Computed values

crystal  space group  functional  result
Rh2AgSn2  P4/mbm  r²SCAN  Fermi-level DOS including spin-orbit effects 0.31 per eV per atom
ordered Ta0.5Nb0.5Mn  P4/mmm  r²SCAN  Fermi-level DOS including spin-orbit effects 0.25 per eV per atom; atomization energy per atom with SOC 5.14 eV/atom
Ti2TaPd9  P4/mmm  r²SCAN  Fermi-level DOS including spin-orbit effects 0.67 per eV per atom
Au3In2Sb2  C2/m  r²SCAN  Fermi-level DOS including spin-orbit effects 0.37 per eV per atom